Calculated properties

barium strontium tungsten oxide Ba₂SrWO₆ (space group C2/m), H at an interstitial site, in the growth that favours it most by r²SCAN with HSE06 band edges => formation energy with Fermi level at valence band top (charge +1) -2.00 eV, formation energy with Fermi level at valence band top (charge 0) 1.79 eV, formation energy with Fermi level at valence band top (charge -1) 6.03 eV
Hf₂Si₀.₅Ga₀.₅ (space group I4/mcm), random alloy by r2SCAN => mixing energy -1.1 meV/atom, interaction parameter -0.013 eV per shared site, density 11.79 g/cm³, volume above Vegard's law 0.1 %